Simulation summary

Formula	Symmetry	Method	Mean atomic volume [Å3/atom]
TaCuGa2	P4/mmm	r2SCAN	15
Cs2TaBr6	Fm-3m	LDA	30
CoLuGe₃	I4mm, tetragonal	HISS	17
La3Pt3Bi4	I-43d	PBEsol	26